[r2SCAN+rVV10] HfIn2S3 [P21/m, No. 11]: CIELAB lightness L* = 70, a* coordinate in CIELAB color space = -1, b* value = 2, metric chroma C*ab = 3
[r2SCAN+SOC] C14H6F8Si [C2/c, No. 15]: valence-band spin splitting Δv = 0.00 meV, spin-splitting parameter α of the valence band = 0.00 eV Å, spin splitting of the conduction band = 0.00 meV, k-linear conduction-band spin-splitting coefficient = 0.00 eV Å
[r2SCAN meta-GGA] S4SnY5 [I4/m, No. 87]: ε2^inter(0.5 eV) = 38, ε2^inter(0.75 eV) = 15, ε2^inter(1 eV) = 6.1, ε2^inter(1.25 eV) = 3.2, ε2^inter(1.5 eV) = 2.5, ε2^inter(2 eV) = 5.2
[r2SCAN meta-GGA] GeMn4Ni2Si [P-4m2, No. 115]: magnetic moment per atom = 0.08 μ_B/atom
[r2SCAN+U] CrMg14MnO16 [Pmmm, No. 47]: single-crystal elastic constant C11 = 287 GPa, single-crystal elastic constant C12 = 105 GPa, single-crystal elastic constant C13 = 117 GPa, single-crystal elastic constant C22 = 316 GPa, single-crystal elastic constant C23 = 91.0 GPa, single-crystal elastic constant C33 = 265 GPa
[r2SCAN meta-GGA] La6PdSn2 [P-62m, No. 189]: formation energy = -0.67 eV per atom
[r2SCAN meta-GGA] VCrC [P21/c]: electronic density of states at the Fermi level N(EF) = 0.42 per eV per atom
[r2SCAN meta-GGA] O8Se2SrU [P-1, No. 2]: single-crystal elastic constant C11 = 41.2 GPa, single-crystal elastic constant C12 = 19.2 GPa, single-crystal elastic constant C13 = 32.2 GPa, single-crystal elastic constant C22 = 98.3 GPa, single-crystal elastic constant C23 = 19.5 GPa, single-crystal elastic constant C33 = 62.8 GPa
[r2SCAN+U shifted to the HSE06 gap] Ca2MnNiO6 [P312, No. 149]: threshold energy for direct absorption of 1 per micrometer = 3.29 eV, computed offset of the absorption onset above the band gap = 0.18 eV, threshold energy for direct absorption of 10 per micrometer = 3.50 eV, α at 589 nm (direct transitions only) = 0.00 per μm, ideal solar conversion efficiency of a 0.5 micron thick PV cell without phonon-assisted absorption = 2.2 %
[r2SCAN meta-GGA] CuRu2Zn [P4mm, No. 99]: mean net atomic charge of Ru from Bader analysis = -0.08 e, mean net atomic charge of Cu from Bader analysis = -0.06 e, mean net atomic charge of Zn from Bader analysis = 0.22 e
[r2SCAN meta-GGA] F9NaNp2 [Pnma, No. 62]: single-crystal elastic constant C11 = 205 GPa, single-crystal elastic constant C12 = 26.9 GPa, single-crystal elastic constant C13 = 63.1 GPa, single-crystal elastic constant C22 = 110 GPa, single-crystal elastic constant C23 = 46.2 GPa, single-crystal elastic constant C33 = 152 GPa
[r2SCAN meta-GGA] AlBHO9P2Rb [P21/c, No. 14]: electron effective mass for density of states calculations = 0.59 m₀, conduction band effective density of states Nc at 300 K = 1.2e+19 per cm³, energy offset of the second conduction band from the first = 1.04 eV, mh* = 6.2 m₀, mdh* = 12 m₀, VB effective density of states at 300 K = 9.9e+20 per cm³